First-principles data

transition-state theory on HSE06-D3(BJ)//r2SCAN+rVV10 predicts that the reaction O-Ti(OiPr)3* + H2O → O-Ti(OH)(OiPr)2* + iPrOH (co-reactant's ligand exchange; following O-H* + Ti(OiPr)4 → O-Ti(OiPr)3* + iPrOH; the grafted Ti is bonded to two O of the surface) on hydroxylated m-ZrO2(-111) surface with 4.5 nm⁻² of bridging OH (1.33 nm² supercell) (remark: r2SCAN+rVV10 missed its lab check on barriers; the products lie above the transition state) has a lg(r/s⁻¹) per vacant site for reaction from the gas phase at 100 °C and 1 Torr of -1.1, a lg(r/s⁻¹) per vacant site for reaction from the gas phase at 200 °C and 1 Torr of -0.5, a lg(r/s⁻¹) per vacant site for reaction from the gas phase at 300 °C and 1 Torr of 0.0, a lg(r/s⁻¹) per vacant site for reaction from the gas phase at 400 °C and 1 Torr of 0.3, a log10 of the rate constant (s⁻¹) for reaction from the adsorbed state at 100 °C of 1.5 and a log10 of the rate constant (s⁻¹) for reaction from the adsorbed state at 200 °C of 3.7.
r2SCAN+rVV10 predicts that the band of the Si-N stretch of NH2 bonded to Si (mixed with the motion of the slab's own bonds; 6 modes per cell) at the reacting site before the step N-MoF5* + NH3 → N-MoF4(NH2)* + HF (earlier: MoF6 binds at N-H and loses F as HF; one surface proton had also moved) on (0001) face of beta-Si3N4 carrying 6.0 NH2 sites and 6.0 NH sites per nm² (cell area 1.5 nm²) (remark: less sure, as it couples to atoms that were held) has a band composition (share of the assigned motion) of 73 %.
harmonic transition-state theory on optB88-vdW//rev-vdW-DF2 gives the reaction Al(CH3)2Cl* → Al(CH3)Cl* + CH3* on Al/Ir-terminated IrAl(110) precovered with 9.8 F per nm² (surface cell area 1.02 nm²) (remark: the same calculation in rev-vdW-DF2 missed its lab check on clean surfaces' barriers; the layer has a lower arrangement that the search missed; the barrier may be too high, as the path starts above the reactants' lowest state; the saddle has no imaginary mode on a rigid slab; the surface itself rearranges; the layer rearranges into a higher form than its reference, and a lower one may exist; the search may have missed a lower arrangement of the layer; may include a further rebuilding of the surface; an earlier saddle may be higher; may be too fast, as any rise to the separated fragments isn't counted; further bonds break past the saddle) a decadic logarithm of the reactive sticking coefficient at 300 °C in the absence of blocking by the layer of 0.0.
r2SCAN meta-GGA predicts that MgZnO2 (Pmc21) with Sb replacing 12.5% of the Mg atoms, i.e. 2.6×10²¹ Sb atoms per cm³ (ordered alloy, periodic array of neutral dopants, at the undoped r2SCAN lattice, a competing form, site symmetry m) (remark: not checked against measurements) has an energy relative to the preferred form with site symmetry m of 0.09 eV, an avg. NN bond length at the Sb atom of 2.226 Å, a d_min(Sb–NN) of 2.048 Å, a longest first-neighbour distance around the antimony atom of 2.702 Å and a Sb displacement from the substitutional site of 0.23 Å.
optB88-vdW//rev-vdW-DF2 predicts that the MoSi2(110) surface step SiIOH(a) → SiOH(a) + I(a) (tetragonal phase, Mo/Si-terminated) (remark: the same calculation in rev-vdW-DF2 missed its lab check; the saddle has no imaginary mode on a rigid slab) has a forward barrier Ea,fwd, referenced to the adsorbed reactant of 0.00 eV.
LAK on r2SCAN geometries predicts that an O atom (bonded to 2 In and 1 Ga; to 3 In and 1 Ga without the defect; 1.77 Å from the defect) at an O vacancy (charge +2; the missing O was bonded to 2 In and 1 Ga; nearest metals Ga at 2.0 Å, In at 2.5 Å, In at 3.0 Å, In at 3.2 Å and Ga at 3.4 Å) in amorphous In-Ga-O with In:Ga = 3:1 (remark: such values missed their lab check; a learned potential made the glass; includes a lasting rearrangement of the glass) has a ¹⁷O quadrupolar coupling constant C_Q of 4.02 MHz.
r2SCAN on HSE06 geometries predicts that a Sb dopant on a N site (Sb(N)) in Al1 N1 (charge -1, spin 1/2, about Cs symmetry, nucleus: N with 4 Al at 1.86 to 1.92 Å, 1.92 Å from the atom with the most spin, mean of 2 alike) has a ¹⁴N nuclear quadrupole coupling constant of -1.06 MHz and an atomic spin population (Voronoi partitioning) of 0.057 electrons.
HSE06 hybrid DFT gives interstitial O near the interfaces of the Hf0.5Zr0.5O2/SiO2/Si(001) structure (interface 1 (upper (001) face of Si, against SiO2), 0.6 Å deep in Si, 2 bonded Si neighbours when charged 0, 2 when charged -2) (remark: one site in one model; one charge is only metastable; its rebonding leaves an atom further out short of a bond; the defect moves or rebonds away from this site; not converged with the cell's size; its depth differs with its charge; this method missed its lab check; includes rebonding) a configuration coordinate displacement ΔQ for the 0/-1 transition of 29.8 amu^½ Å.
LAK on r2SCAN geometries gives an O atom (bonded to 3 Ga; 3.08 Å from the defect) at interstitial H (charge +1; as a hydroxyl; nearest metals Ga at 2.4 Å, Ga at 2.4 Å, Ga at 2.6 Å, Zn at 2.7 Å and Zn at 3.1 Å) in amorphous Ga-Zn-O with Ga:Zn = 5:1 (remark: such values missed their lab check; a learned potential made the glass) a ¹⁷O quadrupolar coupling constant C_Q of 3.94 MHz.
RPBE//r2SCAN+rVV10 predicts that the Ru(10-10) surface carrying 2.2 adsorbed chlorine atoms per nm², with no termination before adsorption (0.92 nm² surface cell) (remark: its electronic state is in doubt; r2SCAN+rVV10 missed its lab check on level shifts; r2SCAN+rVV10's magnetism here may be an artefact) has a Φ of 4.95 eV and a shift in work function (ΔΦ) caused by the surface modification of 0.38 eV.
r2SCAN on HSE06 geometries gives an O vacancy defect next to a Sc dopant on a Hf site (Vac(O)–Sc(Hf)) in baddeleyite-type HfO2 (charge 0, spin 1/2, on the O site with 3 Hf at a mean 2.08 Å, about C1 symmetry, nucleus: O with 3 Hf at 2.10 to 2.26 Å and 1 Sc at 2.23 Å, 4.43 Å from the atom with the most spin) an e²qQ/h for ¹⁷O of 1.08 MHz and an atomic spin population (Voronoi partitioning) of 0.054 electrons.
RPBE-D3//r2SCAN+rVV10 gives HCOOH adsorbed on Si(100)-(2×1), with one F on each dimer atom (coverage 0.85 per nm², intact) (remark: not checked against measurements; at best metastable, as a reacted form is lower in r2SCAN+rVV10) an Ead (negative values indicate attraction to the surface) of -0.51 eV.